Computed values

## an adlayer of Cp on Si-terminated tetragonal WSi2(112), 1.66 nm² cell
RPBE//rev-vdW-DF2 results
remark: not checked against measurements; the surface itself rearranges; at best metastable in rev-vdW-DF2; a forced packing, past saturation
average formation energy per adsorbate at a coverage of 5.4 nm⁻², relative to gas-phase CH₄ and H₂: 7.53 eV

## an adlayer of atomic Co on Co(0001), 0.85 nm² cell
r2SCAN+rVV10//rev-vdW-DF2 results
remark: not checked against measurements; its magnetic state may differ from rev-vdW-DF2's
mean formation energy per adsorbate under Co-rich conditions (μ_Co of the bulk solid) at 18.8 nm⁻²: 0.05 eV

## an adlayer of CN on Al-terminated Al3Ti(110), 1.4 nm² cell
r2SCAN+rVV10//rev-vdW-DF2 results
remark: not checked against measurements; the surface itself rearranges
coverage-dependent average formation energy per adsorbate, θ = 2.9 nm⁻², relative to CH₄, NH₃ and H₂ in the gas phase: 2.20 eV
coverage-dependent average formation energy per adsorbate, θ = 4.3 nm⁻², relative to CH₄, NH₃ and H₂ in the gas phase: 2.16 eV

## an adlayer of atomic H on Si-terminated hexagonal MoSi2(10-11), 1.07 nm² cell
RPBE//rev-vdW-DF2 results
remark: not checked against measurements; lies above a mixture of thinner and denser layers in rev-vdW-DF2
mean energy of formation per adsorbate from H₂(g) at 9.4 per nm²: -0.13 eV

## adlayer of atomic P on Ni-terminated δ-Ni₂Si(100) (axes b < a < c), 1.05 nm² cell
RPBE//rev-vdW-DF2 results
remark: not checked against measurements; at best metastable in rev-vdW-DF2
average formation energy per adsorbate at a coverage of 17.2 nm⁻², relative to gas-phase PH₃ and H₂: -0.01 eV

## adlayer of TiCp on Si-terminated C54-TiSi2(111), 1.82 nm² cell
r2SCAN+rVV10//rev-vdW-DF2 results
remark: not checked against measurements; the surface itself rearranges; a forced packing, past saturation; the program warned about an electronic state
E_f per adsorbate at 5.0 nm⁻² (average, referenced to Ti(s), CH₄(g) and H₂(g)): 5.22 eV

## an adlayer of Al(CH3) on Ir(211), 1.09 nm² cell
RPBE//rev-vdW-DF2 results
remark: not checked against measurements
E_f per adsorbate at 9.1 nm⁻² (average, referenced to Al(s), CH₄(g) and H₂(g)): -1.00 eV
E_f per adsorbate at 11.0 nm⁻² (average, referenced to Al(s), CH₄(g) and H₂(g)): -0.60 eV

## an adlayer of NH on Co/Si-terminated CoSi(100), 1.17 nm² cell
optB88-vdW//rev-vdW-DF2 results
remark: not checked against measurements; the surface itself rearranges
average formation energy per adsorbate at a coverage of 17.9 nm⁻², relative to gas-phase NH₃ and H₂: 0.50 eV
average formation energy per adsorbate at a coverage of 20.5 nm⁻², relative to gas-phase NH₃ and H₂: 0.60 eV

## adsorbed N(CH₃)₂ on the Si/Ti-terminated (0001) surface of Ti₅Si₃, 1.44 nm² cell
RPBE//rev-vdW-DF2 results
remark: not checked against measurements; the surface itself rearranges; its magnetic state may differ from rev-vdW-DF2's
coverage-dependent average formation energy per adsorbate, θ = 4.9 nm⁻², relative to CH₄, NH₃ and H₂ in the gas phase: 2.29 eV

## overlayer of CHC on Si-terminated TiSi(210) (b < c < a setting), 0.97 nm² cell
RPBE//rev-vdW-DF2 results
remark: not checked against measurements; the surface itself rearranges; lies above a mixture of thinner and denser layers in rev-vdW-DF2
average formation energy per adsorbate at a coverage of 5.1 nm⁻², relative to gas-phase CH₄ and H₂: 3.80 eV

## layer of F adatoms on RuSi(110) (CsCl structure, mixed Ru+Si termination), 0.97 nm² cell
optB88-vdW//rev-vdW-DF2 results
remark: not checked against measurements
mean energy of formation per adsorbate from F₂(g) at 1.0 per nm²: -3.69 eV
mean energy of formation per adsorbate from F₂(g) at 4.1 per nm²: -3.59 eV
mean energy of formation per adsorbate from F₂(g) at 6.2 per nm²: -3.55 eV
mean energy of formation per adsorbate from F₂(g) at 8.2 per nm²: -3.50 eV

## adlayer of Cp on Ni/Si-terminated NiSi(010) (axes b < a < c), 1.73 nm² cell
rev-vdW-DF2 results
remark: not checked against measurements
average formation energy per adsorbate at a coverage of 4.0 nm⁻², relative to gas-phase CH₄ and H₂: 5.19 eV

## an adlayer of CN on N-terminated ε-TaN(10-11), 1.12 nm² cell
r2SCAN+rVV10//rev-vdW-DF2 results
remark: not checked against measurements
coverage-dependent average formation energy per adsorbate, θ = 0.9 nm⁻², relative to CH₄, NH₃ and H₂ in the gas phase: 1.01 eV
coverage-dependent average formation energy per adsorbate, θ = 1.8 nm⁻², relative to CH₄, NH₃ and H₂ in the gas phase: 1.02 eV
coverage-dependent average formation energy per adsorbate, θ = 3.6 nm⁻², relative to CH₄, NH₃ and H₂ in the gas phase: 1.20 eV
coverage-dependent average formation energy per adsorbate, θ = 4.5 nm⁻², relative to CH₄, NH₃ and H₂ in the gas phase: 1.54 eV
coverage-dependent average formation energy per adsorbate, θ = 5.4 nm⁻², relative to CH₄, NH₃ and H₂ in the gas phase: 1.75 eV
coverage-dependent average formation energy per adsorbate, θ = 7.1 nm⁻², relative to CH₄, NH₃ and H₂ in the gas phase: 2.18 eV

## an adlayer of EtCp on Ru(10-11), 0.93 nm² cell
RPBE//rev-vdW-DF2 results
remark: not checked against measurements; a forced packing, past saturation
average formation energy per adsorbate at a coverage of 4.3 nm⁻², relative to gas-phase CH₄ and H₂: 8.67 eV

## an adlayer of CN on Si-terminated ZrSi2(021) (axes c < a < b), 0.92 nm² cell
r2SCAN+rVV10//rev-vdW-DF2 results
remark: not checked against measurements; lies above a mixture of thinner and denser layers in rev-vdW-DF2
coverage-dependent average formation energy per adsorbate, θ = 4.4 nm⁻², relative to CH₄, NH₃ and H₂ in the gas phase: 2.42 eV
coverage-dependent average formation energy per adsorbate, θ = 6.6 nm⁻², relative to CH₄, NH₃ and H₂ in the gas phase: 2.60 eV

## adsorbed CH₂CHCH₂ on the Al/Ir-terminated (110) surface of IrAl, 1.02 nm² cell
rev-vdW-DF2 results
remark: not checked against measurements
average formation energy per adsorbate at a coverage of 1.0 nm⁻², relative to gas-phase CH₄ and H₂: 1.93 eV
average formation energy per adsorbate at a coverage of 2.0 nm⁻², relative to gas-phase CH₄ and H₂: 1.89 eV
average formation energy per adsorbate at a coverage of 2.9 nm⁻², relative to gas-phase CH₄ and H₂: 1.97 eV
average formation energy per adsorbate at a coverage of 3.9 nm⁻², relative to gas-phase CH₄ and H₂: 2.01 eV
average formation energy per adsorbate at a coverage of 4.9 nm⁻², relative to gas-phase CH₄ and H₂: 2.43 eV
average formation energy per adsorbate at a coverage of 7.8 nm⁻², relative to gas-phase CH₄ and H₂: 3.37 eV

## an adlayer of CN on Al-terminated θ-CuAl2(001), 1.46 nm² cell
optB88-vdW//rev-vdW-DF2 results
remark: not checked against measurements; the surface itself rearranges; at best metastable in rev-vdW-DF2; may be far too high, as forms that rebuild the surface were set aside
coverage-dependent average formation energy per adsorbate, θ = 10.9 nm⁻², relative to CH₄, NH₃ and H₂ in the gas phase: 2.34 eV
coverage-dependent average formation energy per adsorbate, θ = 12.3 nm⁻², relative to CH₄, NH₃ and H₂ in the gas phase: 2.44 eV

## an adlayer of atomic O on Si-terminated TaSi2(10-12), 1.53 nm² cell
optB88-vdW//rev-vdW-DF2 results
remark: not checked against measurements
mean energy of formation per adsorbate from O₂(g) at 0.7 per nm²: -4.04 eV
mean energy of formation per adsorbate from O₂(g) at 2.0 per nm²: -4.02 eV

## an adlayer of atomic Ru on Al-terminated RuAl(100), 1.07 nm² cell
optB88-vdW//rev-vdW-DF2 results
remark: not checked against measurements; lies above a mixture of thinner and denser layers in rev-vdW-DF2; the program warned about an electronic state
mean formation energy per adsorbate under Ru-rich conditions (μ_Ru of the bulk solid) at 11.2 nm⁻²: 0.83 eV
mean formation energy per adsorbate under Ru-rich conditions (μ_Ru of the bulk solid) at 13.0 nm⁻²: 0.75 eV

## atomic N adlayer on Al/Co-terminated CoAl(110), 0.91 nm² cell
RPBE//rev-vdW-DF2 results
remark: not checked against measurements; the surface itself rearranges; lies above a mixture of thinner and denser layers in rev-vdW-DF2
mean energy of formation per adsorbate from N₂(g) at 8.8 per nm²: 0.27 eV

## adlayer of ScCp on Sc/Si-terminated ScSi(010) (axes c < a < b), 1.6 nm² cell
RPBE//rev-vdW-DF2 results
remark: not checked against measurements
E_f per adsorbate at 0.6 nm⁻² (average, referenced to Sc(s), CH₄(g) and H₂(g)): 5.86 eV
E_f per adsorbate at 2.5 nm⁻² (average, referenced to Sc(s), CH₄(g) and H₂(g)): 5.21 eV
E_f per adsorbate at 3.1 nm⁻² (average, referenced to Sc(s), CH₄(g) and H₂(g)): 5.29 eV
E_f per adsorbate at 3.8 nm⁻² (average, referenced to Sc(s), CH₄(g) and H₂(g)): 5.52 eV
E_f per adsorbate at 4.4 nm⁻² (average, referenced to Sc(s), CH₄(g) and H₂(g)): 5.76 eV

## layer of H adatoms on the Si-terminated (111) surface of CoSi₂, 1.12 nm² cell
rev-vdW-DF2 results
remark: not checked against measurements; lies above a mixture of thinner and denser layers in rev-vdW-DF2
mean energy of formation per adsorbate from H₂(g) at 8.1 per nm²: -0.27 eV

## layer of CH adsorbed on the (001) face of beta-Mo₂N terminated by both molybdenum and nitrogen, 1.08 nm² cell
r2SCAN+rVV10//rev-vdW-DF2 results
remark: not checked against measurements
average formation energy per adsorbate at a coverage of 0.9 nm⁻², relative to gas-phase CH₄ and H₂: 0.44 eV
average formation energy per adsorbate at a coverage of 3.7 nm⁻², relative to gas-phase CH₄ and H₂: 0.65 eV
average formation energy per adsorbate at a coverage of 5.6 nm⁻², relative to gas-phase CH₄ and H₂: 0.78 eV

## an adlayer of TiCp on N/Ti-terminated TiN(100), 1.34 nm² cell
RPBE//rev-vdW-DF2 results
remark: not checked against measurements
E_f per adsorbate at 0.7 nm⁻² (average, referenced to Ti(s), CH₄(g) and H₂(g)): 6.34 eV
E_f per adsorbate at 2.2 nm⁻² (average, referenced to Ti(s), CH₄(g) and H₂(g)): 5.89 eV
E_f per adsorbate at 3.7 nm⁻² (average, referenced to Ti(s), CH₄(g) and H₂(g)): 6.30 eV
E_f per adsorbate at 5.2 nm⁻² (average, referenced to Ti(s), CH₄(g) and H₂(g)): 7.18 eV